At the HSE level, Te on Si's site next to a vacancy of Si in diamond cubic Si (Fd-3m) (charge +1, spin 1/2, about Cs symmetry, nucleus: Si with 4 Si at 2.35 to 2.36 Å, 5.91 Å from the atom with the most spin, mean of 2 alike) shows a local spin population from Voronoi analysis of 0.015 electrons, a spin-up minus spin-down s occupation in the atom's PAW sphere of 0.001 electrons, a local p-channel spin population (PAW-sphere projection) of 0.006 electrons and a d contribution to the site's PAW-sphere spin magnetisation of 0.001 electrons. At the DD-PBE0 on HSE06 geometries level, hydrogen in an interstitial position in polar orthorhombic hafnium oxide (Pca21) (charge 0, spin 1/2, about C1 symmetry, nucleus: Hf with 7 O at 2.05 to 2.22 Å, 4.6 Å from the atom with the most spin) (remark: this charge is never the stable one; the electron may be partly the host's own) shows a local spin population from Voronoi analysis of 0.014 electrons.